Calculated properties

* gaseous BMe2(Me-amd), name: (N,N'-dimethylacetamidinato)dimethylborane: ωB97M-V//ωB97X-D3(BJ) ΔE for cation relaxation from the neutral equilibrium structure -0.31 eV